First-principles data

Al₅Sn (Cmmm) | r2SCAN | density of states within about 0.2 eV of the Fermi level: 0.382 states/eV per atom
MgHgZn₂Se₄ (P4̄m2), -3% equibiaxial strain in (001) | WC | lowest optical phonon at the zone centre (negative if imaginary): 17.61 cm⁻¹
AuAl (Pnma) | PBEsol | lattice constant a: 6.170 Å | lattice constant b: 3.520 Å | lattice constant c: 6.272 Å | density: 10.92 g/cm³ | mean distance to the nearest neighbour: 2.591 Å [expt.: AuAl (monoclinic B31, P21/m): density 10.7 g/cm³]
Mg2HgZnTe4 (Pmm2), +1.6% biaxial strain in the (100) plane, other dimensions held | r2SCAN+D3(BJ) | calculated band gap: 1.31 eV